Task: estimate the CAM-B3LYP result for B₆As₅Sb (Cm, no. 8).
Answer: calculated E_gap 4.5 eV

Task: estimate the DFT-HSE06 result for SnFe₂Ti (P4/mmm, no. 123) (at the lattice parameters of TiFe₂Al).
Answer: calculated E_gap 0.4 eV

Task: estimate the DFT-HSE06 result for Al₂Cu₃RhNb₂ (P3m1, no. 156).
Answer: mean atomic volume 15 Å³ per atom

Task: estimate the MACE-MPA-0 (machine-learned potential) result for Mg₃ZnS₄ (P4̄3m, no. 215).
Answer: bulk modulus B 16 GPa

Task: estimate the DFT (LDA) result for C4H10Se (P21).
Answer: me* 1.44 m0

Q: What does PBEsol+DMFT give for CrAs₂ (Cmc2₁, no. 36)?
A: The largest persistent d-electron local moment in the paramagnet is 0.486 μB, the highest instantaneous on-site magnetic moment of the d electrons is 2.028 μB and the quasiparticle mass enhancement 1/Z is 1.536.

Q: What does DFT-r2SCAN give for PtLa₄O₈ (Cmmm, no. 65) (at 3 GPa)?
A: The mean atomic volume is 14 Å³ per atom.

Task: estimate the HSE06+D3 result for naphthalene (C₁₀H₈) (at 1.5 GPa).
Answer: me* 2.88 m0

Q: What does DFT-PBEsol give for HfBa₂O₄ (I4/mmm, no. 139)?
A: The calculated E_gap is 3.4 eV.

Task: estimate the SevenNet-0 (machine-learned potential) result for Mn5CoSi6 (Immm) (remark: not the ground state).
Answer: mean atomic volume 14 Å³ per atom

Q: What does HLE16 give for MoS₂ (P6̄m2, no. 187)?
A: The lowest photon energy hν with α ≥ 10 μm⁻¹ is 1.663 eV, the power reflection coefficient at 589 nm is 40.68 %, the real refractive index (589 nm) is 4.412, the optical constant k at λ = 589 nm is 0.677, the real refractive index (193 nm) is 0.975 and the optical constant k at λ = 193 nm is 2.182.
When MoS2 (molybdenite, P63/mmc) is measured, the refractive index is 4.7 (at 589.3 nm).

Task: estimate the DFT-r2SCAN result for Al₄Ni₃Co (Pmmm, no. 47).
Answer: a 2.818 Å, cell length b 4.056 Å, c-axis lattice parameter 8.120 Å, D_calc 6.136 g/cc, average nearest-neighbor distance 2.460 Å and smallest first-neighbour distance of aluminum 2.453 Å